Simulation summary

Compound & Symmetry & Theory & Compression modulus [GPa] \\
\hline
Li2C5O5·2H2O & C2/c & r²SCAN+rVV10 & 32 \\